Simulation summary

With PBEsol (partly with r2SCAN force constants) + T-matrix and Boltzmann transport, we obtain for Te(C) in 4H-SiC [P6₃mc, hexagonal] (4H, C(k) site, q = +2, defect concentration 1×10²⁰ cm⁻³, free-carrier scattering neglected, directionally averaged) (remark: the same calculation in r2SCAN missed its lab check on dopants that give free carriers; the defect's scattering is probably a little low; from a small supercell, whose images affect the defect strongly) a κ_lat(200 K) of 188 W/mK, a κ_lat(400 K) of 104 W/mK and a κ_lat(600 K) of 76.0 W/mK.
Calculations on Sn(As) in cubic AlAs (1×10²⁰ cm⁻³ of defects in the -1 charge state, neglecting phonon-carrier scattering) with PBEsol (partly with r2SCAN force constants) + T-matrix and Boltzmann transport (remark: the same calculation in r2SCAN missed its lab check on dopants that give free carriers; the defect's scattering is probably a little low) yield a κ_lat(200 K) of 51.5 W/mK, a κ_lat(400 K) of 28.1 W/mK and a κ_lat(600 K) of 19.3 W/mK.
Calculations on Sn(B) in zinc-blende BAs (1×10²⁰ cm⁻³ of defects in the +1 charge state, neglecting phonon-carrier scattering) with r2SCAN + T-matrix and Boltzmann transport (remark: this method missed its lab check on dopants that give free carriers) yield a κ_lat(200 K) of 177 W/mK, a κ_lat(400 K) of 119 W/mK and a κ_lat(600 K) of 96.3 W/mK.
Calculations on Cl(P) in zinc-blende BP (1×10²⁰ cm⁻³ of defects in the +2 charge state, neglecting phonon-carrier scattering) with r2SCAN + T-matrix and Boltzmann transport (remark: this method missed its lab check on dopants that give free carriers) yield a κ_lat(200 K) of 266 W/mK, a κ_lat(400 K) of 131 W/mK and a κ_lat(600 K) of 93.9 W/mK.
With r2SCAN + T-matrix and Boltzmann transport, we obtain for As(In) in GaInZnO₄ [R3m, rhombohedral] (ordered host, defect charge +2, defect density 1E20/cm³, carrier scattering of phonons omitted, direction-averaged) (remark: this method missed its lab check on dopants that give free carriers; the defect's scattering is probably a little low; the real, disordered material conducts heat much less well) a κ_lat(200 K) of 35.0 W/mK, a κ_lat(400 K) of 15.4 W/mK and a κ_lat(600 K) of 10.0 W/mK.
With r2SCAN + T-matrix and Boltzmann transport, we obtain for P(O) in alpha-Al₂O₃ (1E20 defects/cm3 of charge +5, P shifted off its lattice site (interstitial-like, adjacent vacancy), no phonon scattering by carriers, direction-averaged) (remark: this method missed its lab check on dopants that give free carriers; the defect's scattering is probably a little low) a κ_lat(200 K) of 36.7 W/mK, a κ_lat(400 K) of 18.5 W/mK and a κ_lat(600 K) of 13.3 W/mK.
Calculations on Znᵢ in beta-Si₃N₄ [P6₃/m, hexagonal] (+2 charge state, 1 × 10²⁰ defects per cm³, excluding scattering by free carriers, isotropic average) with PBEsol (partly with r2SCAN force constants) + T-matrix and Boltzmann transport (remark: the same calculation in r2SCAN missed its lab check on dopants that give free carriers; the defect's scattering is probably a little low; this method makes the pure crystal's conductivity far too high; rough, as an atom is too loosely held to be harmonic) yield a κ_lat(200 K) of 155 W/mK, a κ_lat(400 K) of 78.8 W/mK and a κ_lat(600 K) of 52.2 W/mK.
Calculations on Ti(Ga) in beta-Ga₂O₃ (octahedrally coordinated Ga site, q = +1, defect density 1e20 cm⁻³, without phonon-carrier scattering, orientation-averaged) with HSE06 (partly with r2SCAN force constants) + T-matrix and Boltzmann transport (remark: the same calculation in r2SCAN missed its lab check on dopants that give free carriers; the defect's scattering is probably a little low; the change in the bonds probably reaches beyond the atoms calculated) yield a κ_lat(200 K) of 25.6 W/mK, a κ_lat(400 K) of 11.3 W/mK and a κ_lat(600 K) of 7.39 W/mK.
Calculations on Oᵢ in cubic BN (q = +1, 1 unpaired spin, defect density 1e20 cm⁻³, without phonon-carrier scattering) with PBEsol (partly with r2SCAN force constants) + T-matrix and Boltzmann transport (remark: the same calculation in r2SCAN missed its lab check on dopants that give free carriers; the defect's scattering is probably a little low; leaves out scattering by the defect's spin or reorientation; from a small supercell, whose images affect the defect strongly) yield a κ_lat(200 K) of 869 W/mK, a κ_lat(400 K) of 355 W/mK and a κ_lat(600 K) of 280 W/mK.
With PBEsol (partly with r2SCAN force constants) + T-matrix and Boltzmann transport, we obtain for Moᵢ in diamond (C) (N_defect = 1E+20 cm-3, zero defect charge) (remark: the same calculation in r2SCAN missed its lab check; from a small supercell, whose images affect the defect strongly) a κ_lat(200 K) of 639 W/mK, a κ_lat(400 K) of 365 W/mK and a κ_lat(600 K) of 328 W/mK.
Calculations on Clᵢ in diamond cubic Si [Fd3̄m, cubic] (1×10²⁰ cm⁻³ of defects in the +1 charge state, neglecting phonon-carrier scattering) with r2SCAN + T-matrix and Boltzmann transport (remark: this method missed its lab check on dopants that give free carriers; rough, as an atom is too loosely held to be harmonic) yield a κ_lat(200 K) of 147 W/mK, a κ_lat(400 K) of 74.0 W/mK and a κ_lat(600 K) of 50.6 W/mK.
Calculations on Y on Al's site in wurtzite AlN [P63mc] (neutral, 1e20 defects/cm³, averaged over directions) with HSE06 (partly with r2SCAN force constants) + T-matrix and Boltzmann transport (remark: the same calculation in r2SCAN missed its lab check) yield a κ_lat(200 K) of 183 W/mK, a κ_lat(400 K) of 106 W/mK and a κ_lat(600 K) of 76.1 W/mK.
Calculations on C on O's site in bixbyite In2O3 [Ia-3] (charge -1, 1 unpaired electron, no free-carrier scattering, 1e20 defects/cm³) with HSE06 (partly with r2SCAN force constants) + T-matrix and Boltzmann transport (remark: the same calculation in r2SCAN missed its lab check on dopants that give free carriers; the defect's scattering is probably a little low; leaves out scattering by the defect's spin or reorientation; the change in the bonds probably reaches beyond the atoms calculated) yield a κ_lat(200 K) of 18.6 W/mK, a κ_lat(400 K) of 8.60 W/mK and a κ_lat(600 K) of 5.90 W/mK.
With HSE06 (partly with r2SCAN force constants) + T-matrix and Boltzmann transport, we obtain for Nb(Mg) in periclase (MgO) (1×10^20 uncharged defects per cm³, each with 3 unpaired electrons) (remark: the same calculation in r2SCAN missed its lab check; leaves out scattering by the defect's spin or reorientation) a κ_lat(200 K) of 60.0 W/mK, a κ_lat(400 K) of 31.5 W/mK and a κ_lat(600 K) of 20.9 W/mK.
Calculations on C on Sn's site in rutile SnO2 [P42/mnm] (neutral, C relaxed off the site, like an interstitial beside a vacancy, 1e20 defects/cm³, averaged over directions) with r2SCAN + T-matrix and Boltzmann transport (remark: this method missed its lab check) yield a κ_lat(200 K) of 32.3 W/mK, a κ_lat(400 K) of 19.3 W/mK and a κ_lat(600 K) of 14.1 W/mK.
With r2SCAN + T-matrix and Boltzmann transport, we obtain for F(As) in zinc-blende GaAs (q = 0, F displaced into an interstitial–vacancy-like geometry, n_def = 1 × 10²⁰ cm⁻³) (remark: this method missed its lab check) a κ_lat(200 K) of 26.0 W/mK, a κ_lat(400 K) of 16.0 W/mK and a κ_lat(600 K) of 11.8 W/mK.